Calculated properties

formula  symmetry  case  functional  result
alumina  -  PKA on the O sublattice, corundum structure, bonded to 4 Al, 190-atom cell at 0 K, kicked along [-0.57 1 -0.43 -0.25], 48° from pointing at a bonded neighbour, on a line that passes 1.1 Å from the O atom 4.5 Å ahead  r2SCAN molecular dynamics  maximum excursion d_max of the primary knock-on atom (PKA) following a recoil of 11.9 eV 1.24 Å; maximum excursion d_max of the primary knock-on atom (PKA) following a recoil of 14.3 eV 1.40 Å; maximum excursion d_max of the primary knock-on atom (PKA) following a recoil of 17.2 eV 1.58 Å; maximum excursion d_max of the primary knock-on atom (PKA) following a recoil of 20.6 eV 1.81 Å; maximum excursion d_max of the primary knock-on atom (PKA) following a recoil of 24.8 eV 2.20 Å; maximum excursion d_max of the primary knock-on atom (PKA) following a recoil of 29.7 eV 3.33 Å
SiC  F-43m  recoiling C atom, bonded to 4 Si, 184-atom cell at 0 K, kicked about 3° off [111], 68° from pointing at a bonded neighbour, on a line that passes 1.6 Å from the Si atom 3.2 Å ahead  r2SCAN molecular dynamics  maximum excursion d_max of the primary knock-on atom (PKA) following a recoil of 24.8 eV 5.96 Å
magnesium oxide  Fm-3m, #225  PKA on the Mg sublattice, bonded to 6 O, 184-atom cell at 0 K, kicked along [-1 -0.15 0.14], 12° from pointing at a bonded neighbour, on a line that passes 0.4 Å from the O atom 2.0 Å ahead  r2SCAN molecular dynamics  maximum excursion d_max of the primary knock-on atom (PKA) following a recoil of 61.6 eV 2.30 Å; maximum excursion d_max of the primary knock-on atom (PKA) following a recoil of 74 eV 2.69 Å; maximum excursion d_max of the primary knock-on atom (PKA) following a recoil of 81 eV 4.70 Å; maximum excursion d_max of the primary knock-on atom (PKA) following a recoil of 88.7 eV 5.16 Å
silicon nitride  -  PKA on the Si sublattice, β-Si3N4 structure, bonded to 4 N, 182-atom cell at 0 K, kicked about 3° off [-1010], 55° from pointing at a bonded neighbour, on a line that passes 0.9 Å from the N atom 3.2 Å ahead  r2SCAN molecular dynamics  maximum excursion d_max of the primary knock-on atom (PKA) following a recoil of 11.9 eV 1.16 Å; maximum excursion d_max of the primary knock-on atom (PKA) following a recoil of 14.3 eV 1.36 Å; maximum excursion d_max of the primary knock-on atom (PKA) following a recoil of 17.2 eV 1.54 Å; maximum excursion d_max of the primary knock-on atom (PKA) following a recoil of 20.6 eV 1.71 Å; maximum excursion d_max of the primary knock-on atom (PKA) following a recoil of 24.8 eV 1.87 Å; maximum excursion d_max of the primary knock-on atom (PKA) following a recoil of 29.7 eV 2.04 Å
silicon  Fd-3m, #227  PKA on the Si sublattice, bonded to 4 Si, 144-atom cell at 0 K, kicked about 3° off [221], 19° from pointing at a bonded neighbour, on a line that passes 0.8 Å from the Si atom 2.2 Å ahead  r2SCAN molecular dynamics  maximum excursion d_max of the primary knock-on atom (PKA) following a recoil of 17.2 eV 2.50 Å
C  Fd-3m  recoiling C atom, bonded to 4 C, 184-atom cell at 0 K, kicked about 3° off [100], 52° from pointing at a bonded neighbour, on a line that passes 0.2 Å from the C atom 3.5 Å ahead  r2SCAN molecular dynamics  maximum excursion d_max of the primary knock-on atom (PKA) following a recoil of 35.7 eV 3.34 Å